{"compound": "SnSi4C5", "space_group": "P3m1", "system": "neutral Sn vacancy, 40-atom cell, from the pure elements", "method": "RPBE", "remark": "doubtful: it includes the strain energy of another functional's geometry", "E_f [eV]": 2.74}
{"compound": "Li2Ag2SO", "space_group": "Immm, orthorhombic", "method": "DFT-PBEsol", "remark": "doubtful: it includes the strain energy of another functional's geometry", "enthalpy of mixing ΔH_mix from the I4/mmm end members LiAgO and LiAgS [meV per atom]": 16.67}
{"compound": "CdHgSe2", "space_group": "P3m1", "system": "(11-20) surface, 6.5 Å film", "method": "revPBE", "ionisation energy [eV]": 5.59}
{"compound": "Ge3SSeTe", "space_group": "Cm", "system": "(010) surface, 7.9 Å film", "method": "HSE06@PBE", "theoretical E_gap [eV]": 1.25}
{"compound": "InGaAl6N8", "space_group": "Pm, monoclinic", "system": "neutral N vacancy (V_N) (site 4 of 8), 32 atoms per supercell", "method": "DFT-PBEsol", "average outward displacement of the defect's nearest neighbors [Å]": -0.013, "largest displacement magnitude among host-lattice atoms [Å]": 0.399}
{"compound": "AgSe", "system": "slab cut parallel to the (110) plane, ~10 Å thick, outermost Se replaced by S", "method": "DFT-PBEsol", "density of states N(E) averaged over approximately EF ± 0.2 eV [states/eV per atom]": 0.954}
{"compound": "In2GaAlN4", "space_group": "Pm, monoclinic", "system": "neutral Ga vacancy (V_Ga), 32 atoms per supercell", "method": "DFT-PBE", "total magnetization of the cell [Bohr magnetons]": 3.001, "maximum local spin moment [Bohr magnetons]": 0.428}
{"compound": "Mg3Au (0001) surface", "space_group": "P63/mmc, hexagonal", "system": "film 17.0 angstroms in thickness", "method": "DFT-PBE", "remark": "doubtful: it includes the strain energy of another functional's geometry", "surface energy per unit area [J/m^2]": 0.87}
{"compound": "PtAs", "space_group": "P63/mmc, hexagonal", "method": "PET-MAD-S 1.6 (machine-learned potential)", "volume [Å^3/atom]": 17.7}
{"compound": "Lu2Si4TaNbO16", "space_group": "P-4m2, tetragonal", "method": "HSE06@PBE", "theoretical largest gap near EF [eV]": 4.790, "theoretical gap between the highest occupied and lowest unoccupied levels [eV]": 4.790}
{"compound": "CaB6 (110) surface", "space_group": "Pm-3m, cubic", "system": "film 11.7 angstroms in thickness", "method": "DFT-r2SCAN", "average nearest-neighbor distance ⟨dNN⟩ [Å]": 1.853, "film thickness (nucleus to nucleus) [Å]": 10.50, "shortest interatomic contact [Å]": 1.635}
{"compound": "Hf2CN", "space_group": "P-3m1, trigonal", "system": "Ti replacing Hf (Ti_Hf), 1 out of 18", "method": "DFT-r2SCAN", "density of states N(E) averaged over approximately EF ± 0.4 eV [states/eV per atom]": 0.276}
{"compound": "PdZnAl4", "space_group": "I222, orthorhombic", "system": "neutral Pd-on-Zn antisite (Pd_Zn), -1.2% biaxial (100) strain, 24-atom supercell, elemental reference states", "method": "AM05", "remark": "doubtful: it includes the strain energy of another functional's geometry", "E_f [eV]": -1.45}
{"compound": "Ta2NbCN2", "space_group": "Amm2, orthorhombic", "system": "Zr replacing Ta (Zr_Ta), 25% Zr doping", "method": "DFT-PBEsol", "lattice parameter along the a axis [Å]": 2.936, "b-axis lattice constant [Å]": 9.243, "cell length c [Å]": 5.202, "average distance from the dopant site to its 6 nearest neighbors [Å]": 2.236, "volumetric strain based on volume per atom [%]": 2.593}
{"compound": "Ge (001) surface", "space_group": "P43212, tetragonal", "system": "slab thickness 3.6 Å, H-passivated", "method": "DFT-PBEsol", "remark": "doubtful: it includes the strain energy of another functional's geometry", "surface energy referenced to the bulk and molecular H2 [J/m^2]": 0.382}
{"compound": "Ga6TeSe5", "system": "nanosheet", "method": "BLYP", "remark": "doubtful", "ionisation energy [eV]": 5.27}